Computed values

Q: What does r²SCAN+U give for CoMn2O4 (space group I41/amd)?
A: The bulk modulus B$_{0}$ is 155 GPa.

Q: What does r2SCAN give for Zr$_{2}$N$_{2}$Po (space group P2$_{1}$/m, monoclinic)?
A: The shear modulus G is 33 GPa and the elastic modulus (E) is 88 GPa.

Task: estimate the r2SCAN result for a dilute Mg solute in Nb$_{35}$MgN$_{18}$ (space group Cm, monoclinic).
Answer: dopant solution energy 0.67 eV, dopant solution energy at the solubility limit 0.86 eV, solute misfit volume ΔV -0.4 Å^3 and solute-vacancy binding energy 0.25 eV

Task: estimate the r2SCAN result for Mo2Au2CO2 (space group R-3m).
Answer: heat of formation -0.89 eV/atom

Q: What does r2SCAN give for He at an interstitial site in TaHf$_{5}$C$_{4}$ (space group C2/m, monoclinic)?
A: The binding energy of an extra helium atom to the host lattice is -2.58 eV, the V(host + one He atom) − V(host) is 4.9 Å^3 and the change in total magnetization of the cell upon insertion of one He atom is 0.00 μB.

Q: What does r2SCAN give for the (011) surface of Tb2Ni2Zn (space group Immm) (no spin)?
A: The workfunction is 2.93 eV.

Q: What does r2SCAN give for SrCaScTaO6 (space group Pc)?
A: The V/N is 12.7 Å^3/atom.

Task: estimate the r²SCAN+rVV10 result for Ta4C3Sb2 (space group P-3m1).
Answer: V/N 15.6 Å^3/atom